First-principles data

formula  symmetry  system  theory  result
ordered Ge₀.₂₅Si₀.₇₅  P4̄m2, #115  germanium-site tungsten (W_Ge), chemically ordered alloy  hybrid DFT (HSE06)  minimum W–Si interatomic distance in charge state -1 2.40 Å; off-center displacement of W (charge state -1) 0.04 Å
zinc-blende Ge₀.₅Si₀.₅  -  tungsten interstitial (Wᵢ)  hybrid DFT (HSE06)  minimum W–Si interatomic distance in charge state +1 2.40 Å
diamond cubic Si  -  tungsten on a lattice site (W_Si)  DD-RSH-CAM  minimum W–Si interatomic distance in charge state 0 2.42 Å; off-center displacement of W (charge state 0) 0.12 Å; minimum W–Si interatomic distance in charge state -1 2.39 Å; off-center displacement of W (charge state -1) 0.06 Å
4H-SiC  -  carbon-site tungsten (W_C), Wyckoff 2b site, 4-fold coordinated by Si, mean neighbour distance 1.88 Å  DD-RSH-CAM  minimum W–Si interatomic distance in charge state 0 2.21 Å; off-center displacement of W (charge state 0) 1.08 Å; minimum W–Si interatomic distance in charge state -1 2.25 Å; off-center displacement of W (charge state -1) 1.09 Å